Relaxed structures from a DFT study of Mg on Al's site in Al2O3 (R-3c)

They can include metastable forms and reference structures, such as a clean host or a free molecule. Learned potentials proposed many of the starting structures, and made any amorphous part.

A periodic cell (Al75MgO114, charge -1), relaxed in HSE06:
190
Lattice="4.7596 10.9917 -4.3321 7.1393 -9.6178 -4.3321 -11.8989 -1.374 -4.3321" pbc="T T T"
Al -0.002 -0.001 -11.07
Al -0.006 -2.744 -10.586
Al -2.38 1.366 -10.586
Al 2.38 1.373 -10.591
O -3.109 -5.389 -9.75
O -0.917 -4.139 -9.772
O -3.104 -2.865 -9.76
O -0.727 -1.256 -9.76
O -3.308 -0.002 -9.76
O 1.462 0.001 -9.75
O -0.717 1.275 -9.772
O 1.649 -2.858 -9.748
O 4.031 -1.259 -9.748
O 6.217 0.002 -9.749
O 4.032 1.263 -9.748
O -3.109 2.857 -9.748
O 1.653 2.855 -9.747
O -0.925 4.121 -9.747
O -3.116 5.376 -9.744
Al -4.756 -5.496 -8.902
Al 0 -5.494 -8.906
Al -2.38 -1.374 -8.851
Al 2.378 -1.371 -8.902
Al 7.139 -1.374 -8.904
Al -4.761 2.745 -8.901
Al -0.002 2.746 -8.906
Al 4.758 2.749 -8.905
Al -2.389 6.864 -8.904
Al -4.76 -8.246 -8.424
Al -2.373 -4.118 -8.428
Al 2.377 -4.118 -8.419
Al -4.759 -0.008 -8.428
Al -0.007 0.003 -8.428
Al 4.761 0.001 -8.424
Al 9.519 0 -8.428
Al -2.381 4.117 -8.419
Al 2.377 4.119 -8.425
Al -4.761 8.246 -8.422
O -3.834 -9.62 -7.586
O -6.412 -8.356 -7.585
O -1.651 -8.356 -7.581
O -4.032 -6.765 -7.581
O 0.727 -6.756 -7.58
O -6.219 -5.503 -7.585
O -1.459 -5.503 -7.586
O 3.302 -5.487 -7.573
O -4.033 -4.246 -7.586
O 0.73 -4.235 -7.58
O 5.491 -4.233 -7.58
O -1.614 -2.67 -7.64
O -6.412 -2.637 -7.58
O 3.116 -2.634 -7.585
O 7.869 -2.637 -7.584
O -3.885 -1.389 -7.641
O 0.934 -1.37 -7.586
O 5.683 -1.375 -7.585
O 10.443 -1.375 -7.588
O -6.416 -0.107 -7.585
O -1.64 -0.063 -7.64
O 3.115 -0.11 -7.581
O 7.867 -0.113 -7.588
O -4.04 1.494 -7.586
O 0.736 1.488 -7.586
O 5.488 1.489 -7.586
O 10.248 1.487 -7.588
O -1.457 2.749 -7.58
O 3.303 2.748 -7.581
O 8.06 2.748 -7.584
O -6.222 2.752 -7.581
O -4.036 4.016 -7.585
O 0.728 4.007 -7.58
O 5.486 4.012 -7.58
O -6.41 5.609 -7.585
O -1.658 5.603 -7.573
O 3.107 5.603 -7.58
O -3.84 6.872 -7.58
O 0.914 6.853 -7.555
O -6.41 8.133 -7.584
O -1.652 8.129 -7.579
O -4.028 9.73 -7.58
Al -7.139 -6.874 -6.736
Al -2.382 -6.87 -6.738
Al 2.376 -6.862 -6.732
Al -4.737 -2.739 -6.74
Al -0.019 -2.733 -6.74
Al 4.763 -2.746 -6.736
Al 9.52 -2.745 -6.738
Al -2.383 1.349 -6.74
Al -7.138 1.376 -6.738
Al 2.381 1.372 -6.738
Al 7.141 1.372 -6.738
Al -4.763 5.498 -6.736
Al -0.004 5.489 -6.732
Al 4.757 5.499 -6.74
Al -2.376 9.618 -6.74
Al 2.382 -9.612 -6.261
Al -4.765 -5.49 -6.255
Al -0.003 -5.489 -6.26
Al 4.762 -5.497 -6.257
Al -7.131 -1.375 -6.26
Al 2.377 -1.382 -6.255
Al 7.146 -1.371 -6.254
Al -9.52 2.748 -6.258
Al -4.751 2.749 -6.255
Al -0.005 2.742 -6.26
Al 4.761 2.749 -6.258
Al -2.38 6.873 -6.257
Al 2.374 6.869 -6.261
Al 7.137 6.868 -6.257
Mg -2.38 -1.374 -6.188
O 4.032 -9.729 -5.415
O 1.648 -8.132 -5.408
O 6.412 -8.133 -5.417
O -0.922 -6.871 -5.416
O 3.838 -6.866 -5.409
O -3.112 -5.625 -5.412
O 1.651 -5.612 -5.412
O 6.414 -5.609 -5.416
O -5.529 -4.03 -5.418
O -0.732 -4.017 -5.414
O 4.041 -4.013 -5.412
O -3.379 -2.841 -5.379
O 1.495 -2.773 -5.418
O -8.065 -2.745 -5.412
O 6.22 -2.747 -5.416
O -10.246 -1.483 -5.408
O -5.492 -1.48 -5.414
O -0.61 -1.506 -5.379
O 4.033 -1.488 -5.415
O -7.869 0.112 -5.416
O 1.668 0.117 -5.412
O 6.393 0.115 -5.439
O -3.151 0.225 -5.379
O -10.44 1.373 -5.416
O -5.694 1.386 -5.412
O -0.915 1.374 -5.414
O 3.84 1.378 -5.415
O -7.873 2.637 -5.415
O 1.652 2.637 -5.416
O 6.407 2.639 -5.418
O -3.105 2.681 -5.418
O -5.488 4.237 -5.415
O -0.725 4.235 -5.412
O 4.029 4.233 -5.416
O -3.305 5.506 -5.412
O 1.459 5.493 -5.408
O 6.214 5.494 -5.416
O -0.732 6.757 -5.409
O 4.029 6.757 -5.417
O 1.65 8.356 -5.415
O 6.413 8.353 -5.409
O 3.837 9.617 -5.415
Al 4.76 -8.244 -4.572
Al -2.388 -4.127 -4.576
Al 2.389 -4.128 -4.572
Al -9.518 0.001 -4.572
Al -4.76 0.01 -4.576
Al 0.009 -0.005 -4.576
Al 4.762 -0.001 -4.574
Al -2.38 4.133 -4.572
Al 2.38 4.12 -4.572
Al 4.759 8.243 -4.572
Al 2.378 -6.873 -4.09
Al -4.757 -2.766 -4.1
Al 0.014 -2.737 -4.1
Al 4.765 -2.747 -4.087
Al -7.14 1.378 -4.093
Al -2.397 1.381 -4.1
Al 2.383 1.373 -4.093
Al 0.003 5.496 -4.09
Al 4.758 5.497 -4.092
O 3.105 5.382 -3.254
O 3.108 -5.387 -3.248
O 0.925 -4.122 -3.247
O -1.652 -2.863 -3.25
O 3.116 -2.863 -3.241
O -4.033 -1.26 -3.25
O 0.747 -1.261 -3.222
O -6.22 0.004 -3.248
O -1.454 0.001 -3.25
O 3.305 0 -3.248
O -4.041 1.277 -3.222
O 0.734 1.263 -3.248
O -1.653 2.862 -3.247
O 3.108 2.86 -3.249
O 0.922 4.119 -3.248
Al -2.38 -1.374 -2.416
Al 2.388 -1.374 -2.4
Al -0.001 2.744 -2.408
Al 0.004 -0.005 -1.929

A periodic cell (Al75MgO114, net moment 1 μB), relaxed in HSE06:
190
Lattice="4.7596 10.9917 -4.3321 7.1393 -9.6178 -4.3321 -11.8989 -1.374 -4.3321" pbc="T T T"
Al -0.003 -0.005 -11.079
Al -0.008 -2.754 -10.59
Al -2.38 1.377 -10.594
Al 2.381 1.366 -10.594
O 1.648 -2.863 -9.752
O -3.3 -0.001 -9.752
O -3.106 -5.386 -9.739
O -0.921 -4.13 -9.738
O -3.113 -2.866 -9.742
O -0.73 -1.264 -9.75
O 4.032 -1.266 -9.748
O 1.455 -0.004 -9.749
O 6.212 0.002 -9.748
O -0.729 1.259 -9.75
O 4.029 1.263 -9.743
O -3.111 2.859 -9.742
O 1.65 2.854 -9.747
O -0.923 4.122 -9.738
O -3.113 5.381 -9.745
Al -4.76 -5.476 -8.895
Al 0.003 -5.499 -8.901
Al -2.382 -1.379 -8.91
Al 2.379 -1.379 -8.912
Al 7.126 -1.38 -8.909
Al -4.76 2.748 -8.906
Al -0.002 2.743 -8.911
Al 4.762 2.744 -8.91
Al -2.375 6.866 -8.906
Al -4.776 -8.242 -8.401
Al -2.376 -4.127 -8.42
Al 2.378 -4.124 -8.427
Al -4.753 0.002 -8.428
Al -0.004 -0.008 -8.432
Al 4.762 -0.001 -8.431
Al 9.515 -0.027 -8.428
Al -2.383 4.119 -8.421
Al 2.378 4.119 -8.423
Al -4.751 8.254 -8.436
O -3.836 -9.621 -7.585
O -1.651 -8.356 -7.585
O -6.422 -8.344 -7.559
O -4.034 -6.76 -7.578
O 0.728 -6.761 -7.579
O -6.22 -5.49 -7.571
O -1.458 -5.502 -7.576
O 3.298 -5.495 -7.58
O -4.029 -4.237 -7.578
O 0.728 -4.24 -7.585
O 5.48 -4.23 -7.583
O -6.405 -2.638 -7.586
O -1.653 -2.64 -7.587
O 3.108 -2.639 -7.585
O 7.861 -2.642 -7.573
O -3.837 -1.378 -7.587
O 0.922 -1.378 -7.586
O 5.68 -1.373 -7.584
O 10.433 -1.395 -7.55
O -6.403 -0.114 -7.587
O -1.651 -0.115 -7.585
O 3.111 -0.122 -7.592
O 7.866 -0.115 -7.583
O -4.031 1.487 -7.586
O 0.726 1.482 -7.584
O 5.487 1.487 -7.585
O 10.249 1.487 -7.594
O -6.212 2.747 -7.582
O -1.46 2.74 -7.579
O 3.288 2.741 -7.569
O 8.059 2.75 -7.584
O -4.031 4.01 -7.579
O 0.73 3.999 -7.57
O 5.481 4.008 -7.582
O -6.412 5.602 -7.582
O -1.652 5.602 -7.581
O 3.105 5.6 -7.58
O -3.838 6.87 -7.585
O 0.92 6.86 -7.585
O -6.414 8.132 -7.592
O -1.646 8.127 -7.578
O -4.02 9.73 -7.567
Al 2.375 1.344 -6.772
Al -7.149 -6.863 -6.731
Al -2.382 -6.875 -6.737
Al 2.377 -6.873 -6.738
Al -4.758 -2.751 -6.736
Al -0.002 -2.757 -6.746
Al 9.513 -2.755 -6.727
Al 4.759 -2.743 -6.739
Al -7.123 1.373 -6.734
Al -2.388 1.364 -6.741
Al 7.143 1.373 -6.745
Al -4.761 5.498 -6.742
Al -0.003 5.494 -6.737
Al 4.752 5.496 -6.737
Al -2.374 9.615 -6.739
Al 2.386 -9.621 -6.261
Al -4.761 -5.499 -6.251
Al -0.003 -5.501 -6.255
Al 4.739 -5.481 -6.253
Al -7.135 -1.379 -6.252
Al -2.386 -1.38 -6.266
Al 2.378 -1.386 -6.261
Al 7.143 -1.376 -6.263
Al -0.02 2.745 -6.268
Al -4.754 2.751 -6.257
Al 4.767 2.751 -6.266
Al -2.384 6.867 -6.261
Al 2.371 6.872 -6.254
Al 7.134 6.879 -6.257
Al -9.51 2.748 -6.249
O 4.034 -9.725 -5.424
O 1.651 -8.134 -5.417
O 6.382 -8.015 -5.396
O -0.925 -6.878 -5.412
O 3.824 -6.858 -5.412
O -3.109 -5.615 -5.412
O 1.644 -5.609 -5.412
O 6.397 -5.553 -5.409
O -5.483 -4.013 -5.413
O -0.73 -4.019 -5.417
O 4.023 -4.003 -5.412
O -8.036 -2.765 -5.422
O -3.302 -2.753 -5.418
O 1.456 -2.761 -5.43
O 6.212 -2.738 -5.412
O -10.145 -1.475 -5.418
O -5.484 -1.488 -5.417
O -0.734 -1.507 -5.438
O 4.031 -1.485 -5.419
O -7.85 0.118 -5.416
O -3.115 0.112 -5.435
O 1.661 0.116 -5.431
O 6.419 0.111 -5.422
O -10.441 1.375 -5.428
O -5.674 1.377 -5.416
O -0.907 1.367 -5.411
O 3.857 1.364 -5.433
O -7.863 2.635 -5.413
O -3.102 2.633 -5.416
O 1.63 2.629 -5.381
O 6.412 2.635 -5.419
O -5.487 4.231 -5.415
O -0.731 4.228 -5.413
O 4.024 4.22 -5.413
O -3.306 5.494 -5.417
O 1.453 5.489 -5.411
O 6.214 5.494 -5.416
O -0.739 6.748 -5.413
O 4.023 6.732 -5.409
O 1.603 8.331 -5.423
O 6.398 8.363 -5.423
O 3.744 9.493 -5.375
Al 4.754 -8.234 -4.578
Al -2.378 -4.126 -4.571
Al 2.374 -4.121 -4.57
Al -0.019 -0.052 -4.583
Al -9.505 0.001 -4.575
Al -4.755 -0.002 -4.575
Al 4.79 -0.02 -4.575
Al -2.382 4.122 -4.571
Al 2.382 4.141 -4.55
Al 4.747 8.222 -4.566
Al 2.376 -6.866 -4.091
Al -4.756 -2.751 -4.089
Al 0.004 -2.75 -4.096
Al 4.753 -2.751 -4.087
Al -7.133 1.372 -4.09
Al -2.378 1.368 -4.09
Al 2.496 1.374 -4.147
Al -0.008 5.5 -4.091
Al 4.762 5.489 -4.091
O 0.781 1.427 -3.404
O -1.651 -2.869 -3.257
O -4.03 -1.263 -3.254
O 0.764 -1.246 -3.316
O -1.472 -0.005 -3.303
O 3.318 0.005 -3.26
O -4.032 1.264 -3.253
O 3.13 2.862 -3.257
O 3.101 -5.38 -3.247
O 0.917 -4.121 -3.248
O 3.104 -2.856 -3.249
O -6.213 -0.001 -3.249
O -1.652 2.871 -3.248
O 0.92 4.135 -3.236
O 3.109 5.378 -3.242
Al -2.369 -1.373 -2.411
Al 2.367 -1.357 -2.411
Al -0.042 2.826 -2.339
Mg -0.052 -0.052 -1.798

A periodic cell (Al75MgO114, charge -1), relaxed in HSE06:
190
Lattice="4.7596 10.9917 -4.3321 7.1393 -9.6178 -4.3321 -11.8989 -1.374 -4.3321" pbc="T T T"
Al 0 0.008 -11.067
Al 0 -2.745 -10.593
Al -2.378 1.376 -10.591
Al 2.38 1.374 -10.644
O -3.112 -5.366 -9.751
O -0.922 -4.119 -9.747
O -3.109 -2.854 -9.75
O 1.652 -2.857 -9.747
O -0.732 -1.264 -9.746
O 4.043 -1.276 -9.724
O -3.302 0 -9.749
O 1.451 0.002 -9.735
O 6.22 -0.001 -9.746
O -0.747 1.259 -9.724
O 4.033 1.256 -9.735
O -3.109 2.861 -9.748
O 1.656 2.865 -9.735
O -0.921 4.12 -9.747
O -3.104 5.38 -9.749
Al -4.766 -5.502 -8.908
Al 0 -5.501 -8.905
Al -2.377 -1.373 -8.905
Al 2.38 -1.366 -8.909
Al 7.138 -1.372 -8.905
Al -4.759 2.745 -8.904
Al 0.006 2.745 -8.909
Al 4.753 2.745 -8.909
Al -2.384 6.873 -8.905
Al -4.738 -8.253 -8.423
Al -2.382 -4.122 -8.426
Al 2.379 -4.118 -8.427
Al -4.752 0 -8.431
Al 0.003 0.003 -8.425
Al 4.756 0.002 -8.425
Al 9.521 -0.001 -8.426
Al -2.376 4.122 -8.427
Al 2.38 4.119 -8.425
Al -4.762 8.268 -8.423
O -6.414 -8.355 -7.583
O 0.731 -6.755 -7.583
O -4.034 -6.746 -7.577
O -6.221 -5.489 -7.577
O -1.457 -5.487 -7.577
O 3.3 -5.494 -7.582
O -4.032 -4.229 -7.583
O 0.729 -4.231 -7.583
O 5.483 -4.226 -7.588
O -6.407 -2.636 -7.583
O -1.651 -2.636 -7.584
O 3.106 -2.636 -7.579
O 7.866 -2.632 -7.584
O -3.833 -1.374 -7.584
O 0.921 -1.374 -7.579
O 5.683 -1.372 -7.579
O 10.438 -1.377 -7.583
O -6.392 -0.113 -7.608
O -1.65 -0.113 -7.579
O 3.108 -0.113 -7.575
O 7.869 -0.111 -7.584
O -4.022 1.488 -7.588
O 0.728 1.487 -7.575
O 5.489 1.485 -7.579
O 10.241 1.482 -7.577
O -6.213 2.746 -7.583
O 3.304 2.748 -7.575
O 8.06 2.748 -7.583
O -1.456 2.751 -7.579
O -4.029 4.012 -7.582
O 0.729 4.012 -7.579
O 5.49 4.008 -7.579
O -6.414 5.601 -7.577
O -1.65 5.607 -7.583
O 3.106 5.608 -7.579
O -3.836 6.867 -7.583
O 0.922 6.871 -7.584
O -6.419 8.124 -7.577
O -1.644 8.128 -7.577
O -3.885 -9.603 -7.522
O -1.614 -8.321 -7.522
O -4.02 9.681 -7.522
Al -7.136 -6.871 -6.743
Al -2.373 -6.873 -6.735
Al 2.376 -6.872 -6.743
Al -4.758 -2.747 -6.739
Al -0.001 -2.747 -6.742
Al 4.758 -2.745 -6.739
Al 9.518 -2.746 -6.739
Al -7.125 1.362 -6.73
Al -2.376 1.375 -6.739
Al 2.38 1.374 -6.735
Al 7.14 1.373 -6.742
Al -4.76 5.5 -6.743
Al 0.001 5.497 -6.742
Al 4.758 5.493 -6.739
Al -2.386 9.615 -6.735
Al 2.378 -9.619 -6.26
Al -4.757 -5.496 -6.26
Al 0 -5.497 -6.259
Al 4.749 -5.492 -6.257
Al -7.131 -1.369 -6.254
Al -2.38 -1.373 -6.259
Al 2.379 -1.373 -6.258
Al 7.139 -1.374 -6.259
Al 0.001 2.749 -6.258
Al 4.76 2.747 -6.258
Al -9.527 2.753 -6.254
Al -4.751 2.756 -6.257
Al -2.382 6.871 -6.259
Al 2.381 6.87 -6.259
Al 7.142 6.859 -6.257
O -10.29 -1.598 -5.451
O -7.749 0.132 -5.451
O -10.518 1.468 -5.451
O 4.029 -9.73 -5.415
O 1.649 -8.132 -5.415
O 6.406 -8.137 -5.416
O -0.916 -6.852 -5.392
O 3.831 -6.871 -5.417
O -3.109 -5.604 -5.414
O 1.652 -5.607 -5.416
O 6.37 -5.587 -5.411
O -5.487 -4.011 -5.415
O -0.729 -4.009 -5.417
O 4.023 -4.004 -5.417
O 1.456 -2.751 -5.421
O -8.054 -2.749 -5.416
O -3.297 -2.75 -5.418
O 6.214 -2.745 -5.416
O -5.471 -1.491 -5.419
O -0.732 -1.487 -5.422
O 4.031 -1.483 -5.414
O -3.105 0.114 -5.416
O 1.652 0.112 -5.415
O 6.414 0.11 -5.422
O -5.644 1.4 -5.411
O -0.92 1.373 -5.414
O 3.837 1.375 -5.415
O -7.87 2.644 -5.416
O -3.099 2.641 -5.417
O 1.651 2.636 -5.415
O 6.415 2.637 -5.421
O -5.486 4.24 -5.417
O -0.731 4.237 -5.421
O 4.029 4.233 -5.414
O -3.302 5.495 -5.416
O 1.458 5.5 -5.422
O 6.216 5.486 -5.417
O -0.728 6.758 -5.417
O 4.031 6.755 -5.416
O 6.414 8.311 -5.411
O 1.647 8.352 -5.418
O 3.824 9.606 -5.419
Al 4.764 -8.241 -4.573
Al -2.381 -4.124 -4.573
Al 2.377 -4.12 -4.572
Mg -9.519 0 -4.643
Al -4.762 0.009 -4.576
Al 0.003 -0.005 -4.569
Al 4.763 0.005 -4.569
Al -2.377 4.124 -4.572
Al 2.374 4.123 -4.569
Al 4.768 8.242 -4.576
Al 2.378 -6.872 -4.095
Al -0.004 -2.754 -4.099
Al -4.759 -2.745 -4.094
Al 4.756 -2.744 -4.09
Al -7.158 1.36 -4.091
Al -2.375 1.376 -4.09
Al 2.38 1.374 -4.082
Al -0.004 5.503 -4.099
Al 4.759 5.491 -4.09
O 3.108 -5.386 -3.25
O 0.919 -4.13 -3.256
O -1.653 -2.863 -3.252
O 3.105 -2.862 -3.251
O -4.026 -1.263 -3.251
O 0.719 -1.277 -3.276
O -1.459 -0.003 -3.25
O -1.651 2.865 -3.251
O 0.914 4.139 -3.276
O 3.107 5.388 -3.25
O -6.205 -0.003 -3.244
O 3.305 0 -3.248
O -4.023 1.263 -3.245
O 0.727 1.261 -3.248
O 3.108 2.863 -3.248
Al -2.381 -1.375 -2.407
Al 2.362 -1.38 -2.398
Al 0.003 2.767 -2.398
Al 0 -0.009 -1.922
